DFT results

Compound & Symmetry & Method & Atomic volume [Å^3/atom] \\
\hline
La$_2$Ni & I4/mcm & DFT (r2SCAN) & 27.0 \\